Simulation summary

We ran the study of a defect (r2SCAN, against HSE06's band edges) on a $\mathrm{Mg_{Bi}}$ center in α-bismuth tantalate and found that its mid-gap defect formation energy in the most favourable chemical-potential limit is 1.03 eV.

We ran the study of a defect (r2SCAN, against HSE06's band edges) on a $\mathrm{Se_{i}}$ center in AgCuHgSiSe$_{4}$ in I$\bar{4}$, tetragonal and found that its mid-gap defect formation energy in the most favourable chemical-potential limit is 1.84 eV and its ΔE$_{f}$ of the interstitial (E$_{F}$ at mid-gap, μ of the pure element) is 1.37 eV.

When Si on S's site in InS in Pnnm is calculated with the study of a defect (r2SCAN, against HSE06's band edges), the mid-gap defect formation energy in the most favourable chemical-potential limit is 2.05 eV.

We ran the study of a defect (r2SCAN, against HSE06's band edges) on a $\mathrm{H_{i}}$ center in Pb$_{3}$TiO$_{5}$ in P2$_{1}$, monoclinic and found that its mid-gap defect formation energy in the most favourable chemical-potential limit is 0.62 eV.